DFT results

Ti₄Nb₄Rh(100) surface (No. 139), 9.6-Å-thick slab by r²SCAN+D3(BJ) -> DOS within ~0.2 eV of EF 1.089 states/eV per atom
ScFeSi (No. 129) by HSE12s -> DOS within ~0.2 eV of EF 0.568 states/eV per atom
HfNiGa (P-62m), (10-10) surface, 11.8 Å film by r²SCAN -> DOS within ~0.2 eV of EF 0.515 states/eV per atom
ScOsGe (No. 189) by GGA-PBEsol -> DOS within ~0.2 eV of EF 0.287 states/eV per atom
Y₄PtIn₃ (No. 123) by HSE -> DOS within ~0.2 eV of EF 0.459 states/eV per atom
Ti₃SiC(001) surface (No. 62), 11.8-Å-thick slab by r²SCAN -> DOS within ~0.2 eV of EF 0.783 states/eV per atom
V2Sn (I4/mmm), (100) surface, 8.1 Å film by LDA -> DOS within ~0.2 eV of EF 0.914 states/eV per atom
ZrNbO4 (I41md), (110) surface, 7.2 Å film by LDA -> DOS within ~0.2 eV of EF 0.319 states/eV per atom
Co₂Pt₄CuAl(010) surface (No. 8), 4.1-Å-thick slab by r²SCAN -> DOS within ~0.2 eV of EF 0.551 states/eV per atom, near-EF spin polarization -34.30 %, maximum local spin moment 2.232 μ_B
Co₂Pt₃Ni(0001) surface (No. 164), 19.3-Å-thick slab by r²SCAN+rVV10 -> DOS within ~0.2 eV of EF 0.865 states/eV per atom, near-EF spin polarization -63.93 %, maximum local spin moment 2.145 μ_B
Ir₃Cu₂ (No. 166) by BEEF-vdW -> DOS within ~0.2 eV of EF 0.960 states/eV per atom
LaCu₃Ge₂(10-10) surface (No. 194), 7.1-Å-thick slab by HSE12 -> DOS within ~0.2 eV of EF 0.338 states/eV per atom
Ti₄BiN₂S(11-20) surface (No. 187), 8.0-Å-thick slab by BEEF-vdW -> DOS within ~0.2 eV of EF 0.692 states/eV per atom
CoNi₂Te₂(010) surface (No. 72), 20.7-Å-thick slab by HISS -> DOS within ~0.2 eV of EF 0.318 states/eV per atom
Pd7AlGe2 (I4/mmm), (100) surface, 6.0 Å film by LDA -> DOS within ~0.2 eV of EF 0.419 states/eV per atom
Sr₂Ag₂Ga(100) surface (No. 15), 15.0-Å-thick slab by r²SCAN (remark: doubtful) -> DOS within ~0.2 eV of EF 0.559 states/eV per atom
ScVSb(100) surface (No. 62), 10.7-Å-thick slab by GGA-PBEsol -> DOS within ~0.2 eV of EF 0.952 states/eV per atom, near-EF spin polarization 1.43 %, maximum local spin moment 2.281 μ_B
Ni₂HfGe₂(100) surface (No. 129), 3.8-Å-thick slab by r²SCAN -> DOS within ~0.2 eV of EF 0.622 states/eV per atom
NiAu₂Sn₄(001) surface (No. 12), 17.3-Å-thick slab by r²SCAN+rVV10 -> DOS within ~0.2 eV of EF 0.397 states/eV per atom
Nb₃Se₂ (No. 139), 2D sheet, 2-layer by optB88-vdW -> DOS within ~0.2 eV of EF 0.376 states/eV per atom
Ta₅WRu₄(101) surface (No. 123), 9.4-Å-thick slab by mBEEF -> DOS within ~0.2 eV of EF 0.720 states/eV per atom
MgTi5N6 (C2/m), (010) surface, 13.4 Å film by GGA-PBEsol -> DOS within ~0.2 eV of EF 0.362 states/eV per atom
TaFeTe₂ (No. 156) by r²SCAN+rVV10 -> DOS within ~0.2 eV of EF 0.212 states/eV per atom, avg. Fermi velocity vF 2.084 10⁵ m/s, near-EF spin polarization -81.47 %, maximum local spin moment 1.421 μ_B
SrMg2InSn (I4mm), (100) surface, 4.7 Å film by HSE -> DOS within ~0.2 eV of EF 0.428 states/eV per atom